First-principles data

compound  space group  case  method  remark  net spin moment [Bohr magnetons per atom]  lab value
cubic VGe3  Pm-3n  ε_[111] = +1.5%, uniaxial  DFT-LDA  -  0.38  -
TaWCo6  P-6m2  spins ferromagnetic  DFT (PBE)  -  0.21  -
NaCl-type GdN  -  -  DFT (PBE)  -  3.50  saturation moment per atom 3.3 μB (0 K)
tetragonal ordered Ba0.5Ca0.5MnO3  P4/mmm  -  DFT-LDA  not the ground state  0.59  -
MnPdPtNi  Pmmm  -  DFT-LDA  -  1.15  -
tetragonal CuCo7  P4/mmm  -1% isotropic strain within the (001) plane  DFT (PBEsol)  -  1.41  -
Sr2GeMnO6  P-3m1  at 1.5 GPa  PBEsol0  not the ground state  0.30  -
layered LiCrO2  R-3m  -  SCAN  not the ground state  0.75  -
orthorhombic PbNi2O3  Cmmm  with the lattice vectors of PbPd2O3  r2SCAN meta-GGA  -  0.49  -
orthorhombic FeOF  Pmn2_1  -3.6% isotropic strain within the (001) plane  PBEsol+U  -  0.00  -
La4Al3FeO12  Im-3m  -  DFT (PBEsol)  -  0.25  -
cubic Cs3CoF6  Fm-3m  -  r2SCAN meta-GGA  not the ground state  0.40  -
SbFeO3  R3m  +4.5% uniaxial strain along [1-100], other dimensions held  LAK  -  1.00  -
orthorhombic YVB4  Pbam  -  DFT (PBE)  -  0.00  -
tetragonal Mn2Co3Ni3  P-4m2  -  DFT (PBEsol)  -  1.04  -
monoclinic Li3GdCl6  C2/c  -  PBE+U  -  0.70  -
Cr3V2Si3  Ibam  -  DFT (PBE)  -  0.00  -
trigonal Pt4CoAl3  P3m1  with the lattice vectors of Rh4CoAl3  DFT (PBE)  -  0.12  -
orthorhombic Ti2NbCo2Al3  Pmm2  -  DFT (PBE)  -  0.16  -
rhombohedral La2FeAlO6  R-3  +0.75% isotropic strain within the (0001) plane  DFT (PBE)  not the ground state  0.50  -
hexagonal MnSe  P6_3/mmc  +2.4% isotropic strain within the (11-20) plane  DFT (PBE)  not the ground state  2.03  -
trigonal Co3Cu2  P3m1  +1% isotropic strain within the (0001) plane  DFT (PBEsol)  -  0.96  -
Cs3CeBr6  Fm-3m  at 1.5 GPa  DFT (PBEsol)  -  0.10  -
orthorhombic Ce2SnS5  Pbam  biaxially strained by +1% in the (100) plane, cell otherwise fixed  DFT-LDA  -  0.17  -
Fe4CoPd5  P4/mmm  -  DFT (PBEsol)  -  1.52  -
tetragonal SrMnCoAs2  I-4m2  -1.6% isotropic strain within the (001) plane  RPBE  doubtful  0.34  -
monoclinic MnBi2Se4  C2/m  -1.5% isotropic strain within the (001) plane  r2SCAN meta-GGA  -  0.71  -
monoclinic NiHfTa2O8  P2  -  DFT (PBE)  -  0.17  -
perovskite KNiF3  -  biaxially strained by +1.5% in the (001) plane, cell otherwise fixed  DFT (PBEsol)  not the ground state  0.40  -
CoCl2  -  2D sheet, in-plane strain: +1.2%, biaxial  LDA (VWN)+U  -  1.00  -
trigonal Mo3ReS5Se3  P3m1  +1.6% isotropic strain within the (0001) plane  PBE+D3(BJ)  -  0.04  -
tetragonal MoFeGa2Ge2  P-4m2  ε_[100] = +1.6%, uniaxial  DFT-LDA  -  0.32  -